polar Pca2₁ phase of HfO2 with 3.12 cat.% Si and 3.12 cat.% Sn, at zero stress, one Hf30SiSnO64 SQS realization, spatially uniform switching, roles of polar and spacer layers exchanged
functional: DFT-LDA
remark: the same calculation in r2SCAN+rVV10 missed its lab check; another path to the same state is lower; real films switch at far lower fields
homogeneous-switching coercive field from the path's steepest slope, forward: 16.8 MV/cm
theoretical intrinsic coercivity from the steepest slope of the polarization-reversal path, backward: 15.6 MV/cm

polar orthorhombic Hf0.5Zr0.5O2 (space group 29) with cation-site Sr at 3.12% and compensating O vacancies on 1.56% of the O sublattice, uniform cation-plane-crossing switching path through Pbcm (oxygen crosses), (111) film, ε_biax = -1%, one quasirandom Zr16Hf15SrO63 cell
functional: r2SCAN+rVV10
remark: this method missed its lab check; real films switch at far lower fields
homogeneous-switching coercive field from the path's steepest slope, forward: 16.8 MV/cm
theoretical intrinsic coercivity from the steepest slope of the polarization-reversal path, backward: 16.6 MV/cm

polar orthorhombic (Pca21) HfO2 with C on 1.56% of the anion sites and compensating vacancies on 1.56% of the O sites, zero stress, Hf32CO62 supercell, homogeneous polarization switching via the tetragonal phase
functional: r2SCAN meta-GGA
remark: the same calculation in r2SCAN+rVV10 missed its lab check; real films switch at far lower fields
homogeneous-switching coercive field from the path's steepest slope, forward: 13.0 MV/cm
theoretical intrinsic coercivity from the steepest slope of the polarization-reversal path, backward: 13.4 MV/cm

polar orthorhombic Hf0.5Zr0.5O2 (space group 29) with cation-site Ca at 6.25% and compensating O vacancies on 3.12% of the O sublattice, uniform cation-plane-crossing switching path through Pbcm (oxygen crosses), (001) film, ε_biax = 0%, one quasirandom Hf15Zr15Ca2O62 cell
functional: DFT-LDA
remark: the same calculation in r2SCAN+rVV10 missed its lab check; real films switch at far lower fields
homogeneous-switching coercive field from the path's steepest slope, forward: 18.8 MV/cm
theoretical intrinsic coercivity from the steepest slope of the polarization-reversal path, backward: 18.9 MV/cm

polar orthorhombic (Pca21) HfO2 with Sr on 3.12% of the cation sites and Ta on 6.25% of the cation sites, stress-free, one quasi-random Hf29Ta2SrO64 cell, uniform polarization reversal through the tetragonal structure
functional: DFT-LDA
remark: the same calculation in r2SCAN+rVV10 missed its lab check; real films switch at far lower fields
homogeneous-switching coercive field from the path's steepest slope, forward: 16.2 MV/cm
theoretical intrinsic coercivity from the steepest slope of the polarization-reversal path, backward: 16.6 MV/cm